Computed values

* CoPt2Cu (R-3m), (11-20) surface, 13.4 Å film: DFT (PBEsol) work function φ 4.87 eV